- TaBr5 + PH3 → Ta(PH2)Br4 + HBr (gas-phase protonolysis): PW6B95-D3(BJ)//ωB97X-D3(BJ) (remark: the same calculation in ωB97M-V missed its lab check on transition metals' reaction enthalpies) reaction enthalpy at 298 K 78.4 kJ/mol
- Ge(111), with one Cl on each top Ge atom, etch step F(g) → F (on the site's own Ge), with none of the surface's bonds parted (the first reaction of F• near the Ge-Ge back bond of (*Ge)3GeCl), 1.25 nm² cell: r²SCAN+rVV10 (remark: this method missed its lab check on barriers; a barrierless path may exist; a state is metallic, and so sensitive to the k-mesh; another bond may react more easily; semilocal DFT tends to lower or remove radicals' barriers; the etchant has already bound at the start; the saddle may be that of another motion) activation barrier (from the start of the path) 0.14 eV, transition-state energy (relative to the separated reactants) -2.44 eV
- Al2SiO5/GaN(0001) interface with a nearby oxygen vacancy, 5.0 Å into the amorphous Al2SiO5 from interface 1, the Ga face, (0001), of GaN against Al2SiO5, total charge 0, reaction: the O vacancy + H2 → 2 H on its cations: r²SCAN + harmonic transition-state theory (remark: one path at one site in one model; may include a change elsewhere in the stack; only H's modes are counted; no tunnelling; not checked against measurements) kinetic isotope effect on the forward rate, hydrogen over deuterium (at 125 °C) 2.0, kinetic isotope effect on the forward rate, hydrogen over deuterium (at 400 °C) 2.0, kinetic isotope effect on the reverse rate, hydrogen over deuterium (at 125 °C) 2.0, kinetic isotope effect on the reverse rate, hydrogen over deuterium (at 400 °C) 1.7
- H2 adsorbed on Si-terminated tetragonal WSi2(112) precovered with 12.1 Si per nm², 1.24 nm² cell: RPBE//rev-vdW-DF2 (remark: the same calculation in rev-vdW-DF2 missed its lab check on clean surfaces) adsorption energy (negative if bound) 0.04 eV, change in adsorption energy from the clean surface (positive if weaker) 0.02 eV
- a-In–Ga–Zn–O with cation ratio In:Ga:Zn = 2:3:1, O atom (bonded to 2 Ga; 1.59 Å from the defect) at interstitial H (charge +1; as a hydroxyl; nearest metals Ga at 2.5 Å, In at 2.6 Å, Zn at 2.7 Å, In at 2.8 Å and Ga at 2.8 Å): LAK on r²SCAN geometries (remark: such values missed their lab check; a learned potential made the glass) quadrupole coupling C_Q of ¹⁷O 3.59 MHz
- O/Ru(0001) at θ = 1/4 ML, hcp hollow sites, (2×2), band of the C-C stretch of CH bonded to two C and two Ru (mixed with the bend of CH bonded to two C and two Ru; C-C stretch of CH bonded to two C and Ru; one mode per cell) at the reacting site after the step RuCp2 → C10H9Ru* + H* (RuCp2 dissociates at a C-H bond of a ring), 1.0 nm² cell: r²SCAN+rVV10 (remark: the product may have lower forms) mean length of the stretching bonds 1.474 Å, Cartesian force constant between the bond's two atoms (along the bond) 18.6 eV/Å², share of the named motion in the band 21 %
- Si, Au on a lattice site neighboring Se on a lattice site (Au_Si–Se_Si), charge 0, spin 1/2, about Cs symmetry, nucleus: Si with 4 Si at 2.32 to 2.36 Å, 3.84 Å from the atom with the most spin, mean of 2 alike: PBEsol on HSE06 geometries (remark: not a gapped ground state in this method; sensitive to the k-mesh) net spin on the atom (in its Voronoi cell) 0.017 electrons
- a-In–Ga–Zn–O with cation ratio In:Ga:Zn = 1:2:1, O atom (bonded to 1 In, 2 Ga and 1 Zn; 2.82 Å from the defect) at interstitial H (charge -1; as H on metal; nearest metals Zn at 1.6 Å, Zn at 1.8 Å, Zn at 2.9 Å, In at 3.3 Å and Ga at 3.5 Å): r²SCAN (remark: such values missed their lab check; a learned potential made the glass; usually not the lowest form at this charge; includes a lasting rearrangement of the glass) quadrupole coupling C_Q of ¹⁷O 3.02 MHz, field-gradient asymmetry η 0.89
- Si0.5Ge0.5(100)-(2×1) at 1 ML H coverage (one H on each dimer atom), band of the Ge-H stretch of GeH bonded to three Si (one mode per cell) at the reacting site before the step Si-H* + Hf(NEtMe)4 → Si-Hf(NEtMe)3* + HNEtMe, 1.2 nm² cell: r²SCAN+rVV10 (remark: one random arrangement of the alloy) mean length of the stretching bonds 1.539 Å, Cartesian force constant between the bond's two atoms (along the bond) 15.0 eV/Å²
- wurtzite ZnO containing 25 at.% cadmium relative to total cations, (0001) film at 0% biaxial strain, one quasi-random Zn36Cd12O48 cell, lowest unconstrained path found for polarization reversal in 48 formula units: r²SCAN+rVV10 (remark: not checked against measurements) switching barrier 60.1 meV per formula unit
- freestanding ZrO2 membrane with (101) faces and 6 cation layers, derived from the tetragonal P42/nmc polymorph, indexed on a 3.6 × 3.6 × 5.2 Å cell, with 2 H2O taken up on each face, doped with 1 Si for Zr per 45 Å² cell, dopants in the second cation layer: r²SCAN+rVV10 (remark: not checked against measurements; sensitive to the arrangement of H; the k-mesh can miss a band edge) ionisation energy (face near the dopants) 7.11 eV, ionisation energy (far face) 6.81 eV, electron affinity (face near the dopants) 2.55 eV, electron affinity (far face) 2.25 eV, computed band gap (counting any surface states) 4.56 eV
- GaAs(110) + 11.8 F/nm² (adsorbed on the bare surface), reaction HF(g) → F(surface) + 1/2 H2(g), 1.35 nm² cell: HSE06//r²SCAN+rVV10 (remark: r2SCAN+rVV10 missed its lab check on metals; a rebuilt layer, which a real surface needn't reach) mean reaction energy (from zero up to this coverage) -0.43 eV
- titanium interstitial (Ti_i) in the vicinity of the Si(001)–SiO2 interface (structural model 2), 1.0 Å into the Si from interface 1, bonded to 3 O + 1 Si at charge +2, bonded to 3 O + 1 Si at charge -1: r²SCAN (remark: one site in one model; shallow levels aren't counted) stable charge with the Fermi level at the VBM of Si 1 e, stable charge with the Fermi level at the CBM of Si -1 e
- a single Co adatom on Cu(111) with Co in a quarter of its top layer: r²SCAN+rVV10 (remark: not checked against measurements; the saddle is unconfirmed; the added element's arrangement is assumed) hopping diffusion barrier in the easiest direction 0.158 eV
- an intermediate of the gas-phase ligand exchange Co(CH2CHCH2)(CO)3 + Al(C2H5)3 → Co(C2H5)(CO)3 + Al(CH2CHCH2)(C2H5)2, singlet, with both the old and the new bonds: PBE0-D3(BJ)//ωB97X-D3(BJ) (remark: not checked against measurements) enthalpy at 298 K relative to the separated reactants 38.8 kJ/mol
- gaseous Nb(SH)3, name: tris(sulfanyl)niobium: binary-encounter-Bethe (BEB) theory on G0W0 levels//ωB97X-D3(BJ) (remark: not checked against measurements) electron-impact ionization rate coefficient (Maxwellian electrons, kT = 2 eV) 1e-15 m³/s, electron-impact ionization rate coefficient (Maxwellian electrons, kT = 3 eV) 6.9e-15 m³/s, electron-impact ionization rate coefficient (Maxwellian electrons, kT = 5 eV) 3.7e-14 m³/s, electron-impact ionization rate coefficient (Maxwellian electrons, kT = 10 eV) 1.6e-13 m³/s
- gaseous Mo(C2H5)2Cl2: ωB97M-V//ωB97X-D3(BJ) ground-state spin multiplicity 3
- MoSi2 (space group #139), decohesion at a (001) layer of antimony atoms substituting for silicon, C11b structure, 2.44 Sb per nm² or 1 per 4 primitive cells of the plane, neutral cell, cut between atomic planes 1.33 Å apart, with Si outermost on both sides: r²SCAN (remark: not checked against measurements) change in the rigid work of separation per Sb atom (from the pure crystal's) -2.11 eV, peak traction (in rigid separation) 31.3 GPa, relative change in the peak traction (from the pure crystal's) -11.4 %
- the reaction Ti(N(CH3)2)3(Cp)* → Ti(cyclo[CCHCHCHCH])(N(CH3)2)3* + H* on Si-terminated C54-TiSi2(111) precovered with 7.7 CH3 per nm², 1.82 nm² cell: rev-vdW-DF2 (remark: the barrier may be too high, as the path starts above the reactants' lowest state; the surface itself rearranges; the layer rearranges into a higher form than its reference, and a lower one may exist) C-H distance in the transition state (breaking bond) 1.65 Å, magnitude of the transition state's imaginary frequency (rigid slab) 814 cm-1, net Bader charge on the adsorbate in the transition state -0.78 e, zero-point correction to the forward barrier -0.11 eV
- monoclinic As2Te3, substitutional Bi on the As site (Bi_As), on the 4i site with 3 Te neighbours at a mean 2.67 Å, with the pure elements as reservoirs: rev-vdW-DF2 with HSE06 band edges (remark: not checked against measurements) formation energy with Fermi level in mid gap -0.38 eV, most stable charge with Fermi level in mid gap 0.00 e
- HfSiO4 (space group I41/amd), F on O's site next to Y on Hf's site, charge +1, spin 1/2, about Cs symmetry, nucleus: Si with 4 O at 1.60 to 1.69 Å, 1.69 Å from the atom with the most spin: HSE06 (remark: the isotropic part lacks core polarization) isotropic ²⁹Si hyperfine coupling a 27.8 MHz, axial ²⁹Si hyperfine coupling b (A∥ = a + 2b) 1.04 MHz
- a single Pd adatom at an A step (with a square microfacet) of Ti(0001): r²SCAN+rVV10 (remark: this method missed its lab check on metal adatoms) adsorption energy at the step's foot, from the free atom (negative if bound) -5.709 eV
- the second transition state in the aqueous cleavage of the Ge-Ge bond of GeH(GeH3)(OH)-GeH3 (a cluster model of germanium) by HF with H3O⁺, 3 further explicit waters, etchant at 1 mol/L, its parts already together, associative path; at this point: Ge-Ge breaks: B3LYP-D4/C-PCM Ge-Ge distance (bond to the leaving group) 3.248 Å, magnitude of the imaginary frequency 52 cm-1
- reaction MoCp2Cl2(g) + 5/4 (CH3)2NNH2(g) → Mo(s) + 7/4 CpH(g) + 5/4 CH3NCH2(g) + 5/4 HCN(g) + 2 HCl(g): ωB97M-V with measured sublimation enthalpies (remark: this method missed its lab check) reaction enthalpy at 298 K 2.03 eV